Calculations on an O vacancy near the interface of amorphous Al₂O₃ on bixbyite In₂O₃(001) (z = 1.2 Å into a-Al₂O₃ (z = 0 at interface 1), bonding neighbors: 2 Al, 1 In) with DFT-HSE06 (remark: one site in one model; shallow levels aren't counted; a lower structure may be missing) yield a most stable charge state from the valence-band maximum to the conduction-band minimum of bixbyite In₂O₃ of 2 e.